[HSE06 ΔSCF on r2SCAN+rVV10 geometries] GaAs(110) with coadsorbed OH and H, one on each first-layer Ga and As atom, respectively, surface As atom (bonded to H and 3 Ga; 1.6 Å below the surface's top heavy atom; one of 6 alike) (remark: its lab check passed, but had no case like this; the surface is metastable, as it has a lower form; its calibration, in a metal, may not carry over): core-level As 3d5/2 binding energy (from the vacuum level, calibrated to one measured line) = 46.42 eV
[scalar-relativistic CCSD(T)] an isolated pair of neutral B and La atoms, lowest electronic state found, relative to the separate atoms (remark: not checked against measurements): interaction energy (0.45 Å apart) = 808.9 eV, interaction energy (0.6 Å apart) = 348.5 eV, interaction energy (0.7 Å apart) = 212.3 eV, interaction energy (0.8 Å apart) = 135.4 eV, interaction energy (0.9 Å apart) = 87.97 eV, interaction energy (1 Å apart) = 56.53 eV
[r2SCAN] an O vacancy holding one H in amorphous In-Ga-Zn oxide (In:Ga:Zn = 10:1:1), mean over sites, Fermi level at the conduction band minimum, against ½O2 and ½H2 (remark: a learned potential made the glass; not checked against measurements; some of its traps are shallow in r2SCAN, and may ionise in a larger cell): formation energy (charge -1) = 5.23 eV
[r2SCAN+rVV10] hydroxylated monoclinic HfO2(-111), with 2.3 terminal OH and 2.3 bridging OH per nm², surface O atom (bonded to Hf, and to Hf of the adsorbate; accepting an H bond from O; level with the adsorbate-free surface's top heavy atom) beside the adsorbed product of the step O-H* + Hf(OiPr)4 → O-Hf(OiPr)3* + iPrOH, coverage 0.76 per nm² (remark: the product may have lower forms): bond length O-Hf = 2.05 Å, bond length O-Hf (to the adsorbate) = 1.92 Å, hydrogen-bond length from H to its acceptor (accepted from O) = 1.98 Å
[transition-state theory on rev-vdW-DF2//r2SCAN+rVV10] bare tetragonal SrTiO3(001), SrO-ended, etch step CH3Cl(g) → CH3 (on 1 O and 1 Sr) + Cl (on 2 Sr) (CH3Cl breaking its C-Cl bond), 1.21 nm² cell (remark: not checked against measurements): log10 of the rate of crossing the barrier in s⁻¹ (from the gas at 1 Torr, per free site, 25 °C) = -9.5, log10 of the rate of crossing the barrier in s⁻¹ (from the gas at 1 Torr, per free site, 250 °C) = -4.5, log10 of the rate of crossing the barrier in s⁻¹ (from the gas at 1 Torr, per free site, 600 °C) = -1.7, log10 of the rate constant of crossing the barrier in s⁻¹ (from the adsorbed state, 25 °C) = -5.1, log10 of the rate constant of crossing the barrier in s⁻¹ (from the adsorbed state, 250 °C) = 2.3, log10 of the rate constant of crossing the barrier in s⁻¹ (from the adsorbed state, 600 °C) = 6.3
[ωB97M-V//ωB97X-D3(BJ)] HfF⁻ formation through loss of neutral NH3 in DEA to gaseous HfF(NH3) (remark: not checked against measurements): thermochemical threshold energy at 0 K = 0.86 eV
[RPBE on r2SCAN geometries] Ru_Ta substitutional defect in amorphous Ta75Si25, averaged over the different sites (remark: not checked against measurements; a learned potential made the glass): substitution energy (against bulk Ru and bulk Ta) = -0.70 eV
[HSE06 on r2SCAN geometries] amorphous In-Ga-Zn oxide (In:Ga:Zn = 4:1:1), In atom (bonded to 5 O and 1 H; to 6 O without the defect; 2.28 Å from the defect) at an O vacancy holding one H (charge +1; as H on metal; the missing O was bonded to 2 In, 1 Ga and 1 Zn; nearest metals Ga at 2.0 Å, Zn at 2.2 Å, In at 2.4 Å, In at 2.6 Å and In at 2.8 Å) (remark: such values missed their lab check, which had only other elements; a learned potential made the glass): quadrupole coupling C_Q of ¹¹⁵In = 280 MHz